First-principles data

crystal & symmetry & system & theory & remark & ²⁹Si Fermi contact term [MHz] & axial spin-dipolar term b of the ²⁹Si A-tensor (A∥ = a_iso + 2b) [MHz] \\
\hline
4H-SiC & P63mc & vacancy–Si defect pair (Vac_C–Si_C), 4H polytype, charge -1, spin 1/2, on the quasi-cubic site of C and the quasi-cubic site of C, about C1 symmetry, nucleus: Si with 4 Si at 2.17 to 2.22 Å, part of the defect, 3.35 Å from the atom with the most spin & PBEsol on HSE06 geometries & the isotropic part lacks core polarization & 3.46 & 0.42 \\